DFT results

Al/Ru-terminated RuAl(110) with an adlayer of I atoms, slab cell with a surface area of 1.01 nm² by rev-vdW-DF2 (remark: not checked against measurements) -> E_f per adsorbate at 6.9 nm⁻² (average, referenced to I2(g)) -1.82 eV, E_f per adsorbate at 7.9 nm⁻² (average, referenced to I2(g)) -1.69 eV, E_f per adsorbate at 8.9 nm⁻² (average, referenced to I2(g)) -1.38 eV
adsorbed CH on the (100) surface of rhodium, slab cell with a surface area of 1.16 nm² by RPBE//rev-vdW-DF2 -> E_form per adsorbate (mean, 0.9 nm⁻², reference states CH4(g), H2(g)) 0.75 eV, E_form per adsorbate (mean, 3.4 nm⁻², reference states CH4(g), H2(g)) 0.74 eV, E_form per adsorbate (mean, 5.2 nm⁻², reference states CH4(g), H2(g)) 0.78 eV, E_form per adsorbate (mean, 6.9 nm⁻², reference states CH4(g), H2(g)) 0.81 eV, E_form per adsorbate (mean, 7.7 nm⁻², reference states CH4(g), H2(g)) 0.93 eV, E_form per adsorbate (mean, 8.6 nm⁻², reference states CH4(g), H2(g)) 1.03 eV
adlayer of NiCp on Al-terminated NiAl(100), slab cell with a surface area of 1.49 nm² by r2SCAN+rVV10//rev-vdW-DF2 (remark: not checked against measurements; a forced packing, past saturation) -> integral formation energy per adsorbate at 5.4 nm⁻², Ni(s)/CH4(g)/H2(g) references 5.81 eV
adlayer of atomic Cu on Al/Cu-terminated θ-CuAl2(101), slab cell with a surface area of 1.41 nm² by RPBE//rev-vdW-DF2 (remark: not checked against measurements; the surface itself rearranges; at best metastable in rev-vdW-DF2; lies above a mixture of thinner and denser layers in rev-vdW-DF2; may be far too high, as forms that rebuild the surface were set aside) -> mean formation energy per adsorbate under Cu-rich conditions (μ_Cu of the bulk solid) at 14.9 nm⁻² 0.12 eV, mean formation energy per adsorbate under Cu-rich conditions (μ_Cu of the bulk solid) at 21.3 nm⁻² 0.04 eV